Computed values

Q: What does PET-MAD-S 1.6 (machine-learned potential) give for an antimony substitutional on germanium in ordered Si0.5Ge0.5O2 (Cmmm) (on 1 of 4 sublattice sites)?
A: The substitution energy is 2.80 eV.

Q: What does DFT (PBEsol) give for an aluminum substitutional on tin in SnSi2Ge3 (P3m1) (on 1 of 4 sublattice sites) (remark: doubtful)?
A: The substitution energy is -0.19 eV.

Task: estimate the DFT (PBEsol) result for an indium substitutional on germanium (site 3 of 11) in Ge11Si (P1) (on 1 of 22 sublattice sites) (remark: doubtful).
Answer: substitution energy 0.66 eV

Task: estimate the MACE-MPA-0 (machine-learned potential) result for a barium substitutional on potassium (16-fold site) in ordered K0.75Li0.25Ge (Pnma) (on 1 of 12 sublattice sites).
Answer: substitution energy -0.57 eV

Task: estimate the PBE+D3(BJ) result for an iodine substitutional on selenium in TaMoS2Se2 (P-6m2) (on 1 of 8 sublattice sites).
Answer: substitution energy 0.44 eV

Q: What does DFT (r2SCAN) give for a gallium substitutional on silicon in SnGeSi (P-3m1) (on 1 of 8 sublattice sites) (remark: doubtful: it includes the strain energy of another functional's geometry)?
A: The substitution energy is -0.21 eV.

Task: estimate the DFT (LDA) result for a bismuth substitutional on tin in SnMoS4 (P-6m2) (on 1 of 4 sublattice sites).
Answer: substitution energy 1.52 eV

Q: What does MACE-MPA-0 (machine-learned potential) give for a gallium substitutional on silicon (site 1 of 3) in ordered Si0.75Ge0.25O2 (P1) (on 1 of 6 sublattice sites)?
A: The substitution energy is 4.53 eV.

Task: estimate the DFT (PBE) result for an arsenic substitutional on germanium in Si4GeC3 (P-43m) (on 1 of 4 sublattice sites).
Answer: substitution energy -1.34 eV

Task: estimate the DFT (r2SCAN) result for a germanium substitutional on gallium in ordered In0.5Ga0.5Te (R-3m) (on 1 of 7 sublattice sites).
Answer: substitution energy 0.50 eV

Q: What does PBE+D3(BJ) give for an antimony substitutional on tellurium in MoReS3Te (P3m1) (on 1 of 4 sublattice sites)?
A: The substitution energy is -0.19 eV.

Q: What does rev-vdW-DF2 give for a bromine substitutional on selenium (site 1 of 4) in MoSeTe (Pm) (on 1 of 8 sublattice sites)?
A: The substitution energy is -0.34 eV.

Task: estimate the DFT (PBEsol) result for an antimony substitutional on sulfur (site 1 of 4) in CdZn2S2Te (P3m1) (on 1 of 12 sublattice sites).
Answer: substitution energy 2.02 eV

Task: estimate the DFT (LDA) result for a phosphorus substitutional on carbon (4-fold site) in InAl3C3 (P-6m2) (on 1 of 12 sublattice sites) (remark: doubtful: it includes the strain energy of another functional's geometry).
Answer: substitution energy -1.82 eV

Q: What does DFT (PBE) give for a germanium substitutional on indium (next to 4 P) in In2Al3P4As (R3m) (on 1 of 8 sublattice sites) (remark: doubtful: it includes the strain energy of another functional's geometry)?
A: The substitution energy is 1.10 eV.

Task: estimate the DFT (LDA) result for an antimony substitutional on selenium (site 1 of 3) in In2Ga2Se3Te (P3m1) (on 1 of 12 sublattice sites) (remark: doubtful: it includes the strain energy of another functional's geometry).
Answer: substitution energy 1.78 eV

Q: What does DFT (r2SCAN) give for a carbon substitutional on nitrogen (site 1 of 6) in Hf2TiNb3N6 (P3m1) (on 1 of 24 sublattice sites)?
A: The substitution energy is 1.37 eV.

Q: What does DFT (r2SCAN) give for Te substituting for Sb (next to 2 Ga and 2 In) in In2GaSb3 (Cm) (1 in 15) (remark: doubtful)?
A: The substitution energy is -0.04 eV.

Task: estimate the PET-MAD-S 1.6 (machine-learned potential) result for C substituting for P in In3Ga3P2As4 (P2) (1 in 4).
Answer: substitution energy 2.90 eV

Q: What does PET-MAD-S 1.6 (machine-learned potential) give for a germanium substitutional on silicon (6-fold site) in NbReSi (P31m) (on 1 of 9 sublattice sites)?
A: The substitution energy is 0.91 eV.

Task: estimate the r2SCAN+rVV10 result for a chromium substitutional on manganese (site 1 of 2) in MgMn4O6 (P-1) (on 1 of 12 sublattice sites) (remark: doubtful: it includes the strain energy of another functional's geometry).
Answer: substitution energy 0.19 eV

Task: estimate the DFT (PBEsol) result for a palladium substitutional on platinum (site 1 of 3) in tetragonal Pt3Al (P4/mbm) (on 1 of 24 sublattice sites).
Answer: substitution energy 0.07 eV

Q: What does PW91 give for a copper substitutional on manganese in Rb2MnS2 (Ibam) (on 1 of 6 sublattice sites) (remark: not the ground state; doubtful: it includes the strain energy of another functional's geometry)?
A: The substitution energy is 1.21 eV.

Q: What does PET-OMat-S+D3(BJ) (machine-learned potential) give for Sb substituting for Sn in SnSi5C6 (R3) (1 in 4)?
A: The substitution energy is 0.68 eV.